First-principles data

DFT-HSE06 run on CdRuNi2C (P4/mmm) finished: lowest optical phonon at the zone centre (negative if imaginary) = 113.5 cm⁻¹